Within r2SCAN+rVV10 with HSE06 band edges, B1 LiF(100) covered by hexagonal ZnS(10-10) [4H polytype] is found to have a valence band step from LiF to ZnS of 3.79 eV and a conduction band step from LiF to ZnS of -4.62 eV.
Within r2SCAN+rVV10 with HSE06 band edges, monoclinic YTaO4(010) covered by cubic Xe(111) is found to have a valence band step from YTaO4 to Xe of 0.47 eV and a conduction band step from YTaO4 to Xe of 1.81 eV.
rhombohedral Al2O3(0001) covered by trigonal Ge2Sb2Te5(0001) was studied in r2SCAN+rVV10 with HSE06 band edges, where its valence band step from Al2O3 to Ge2Sb2Te5 equals 2.40 eV and its conduction band step from Al2O3 to Ge2Sb2Te5 equals -5.46 eV.
monoclinic B4C(010) covered by rhombohedral GeTe(11-20) was studied in r2SCAN+rVV10 with HSE06 band edges, where its valence band step from B4C to GeTe equals 1.61 eV and its conduction band step from B4C to GeTe equals -1.47 eV.
Within r2SCAN+rVV10 with HSE06 band edges, tetragonal InGaAs2(001) [zincblende (100)] covered by tetragonal CdGeAs2(100), coincidence cell 3 (remark: not checked against measurements) is found to have a valence band step from InGaAs2 to CdGeAs2 of 0.02 eV and a conduction band step from InGaAs2 to CdGeAs2 of -0.08 eV.
Within HSE06, tetragonal Si3Ge(112) [diamond structure (110)] covered by cubic GaAs(110) (remark: not checked against measurements) is found to have a valence band step from Si3Ge to GaAs of -0.14 eV and a conduction band step from Si3Ge to GaAs of 0.36 eV.
Within r2SCAN+rVV10 with HSE06 band edges, P-3m1 MgBe2N2(0001) on Pnma LaInO3(110) is found to have a valence band step from LaInO3 to MgBe2N2 of 1.96 eV and a conduction band step from LaInO3 to MgBe2N2 of 3.04 eV.
Within r2SCAN+rVV10 with HSE06 band edges, I4/mmm Na2HgO2(001) on P42/mnm MgTa2O6(100) is found to have a valence band step from MgTa2O6 to Na2HgO2 of 3.48 eV and a conduction band step from MgTa2O6 to Na2HgO2 of 1.83 eV.
tetragonal PrOBr(001) covered by tetragonal AgIn5Se8(001) was studied in r2SCAN+rVV10 with HSE06 band edges (remark: 4f levels left out), where its valence band step from PrOBr to AgIn5Se8 equals 1.53 eV and its conduction band step from PrOBr to AgIn5Se8 equals -2.67 eV.
α-NaFeO2-type KBiS2(10-14) covered by stannite-type Cu2CdGeTe4(110) was studied in r2SCAN+rVV10 with HSE06 band edges, where its valence band step from KBiS2 to Cu2CdGeTe4 equals 1.23 eV.
Within HSE06, P-4m2 Si3Ge(110) [diamond structure (100)] on Fd-3m Si(100), fit 2 (remark: not checked against measurements) is found to have a valence band step from Si to Si3Ge of 0.24 eV and a conduction band step from Si to Si3Ge of -0.05 eV. Experimentally, the interface of Si with Si0.75Ge0.25 has a valence band offset of 180 meV (Si0.75Ge0.25's edge is the higher, film, strained, on unstrained Si (y = 0), error 60 meV, in situ x-ray photoemission) and a conduction band offset of 0 eV (in size, film, strained, on unstrained Si (y = 0), error 60 meV, in situ x-ray photoemission).
Within HSE06, I-42d AgGaS2(103) on I-42d CuInSe2(103) (remark: not checked against measurements) is found to have a valence band step from CuInSe2 to AgGaS2 of -0.78 eV and a conduction band step from CuInSe2 to AgGaS2 of 0.76 eV.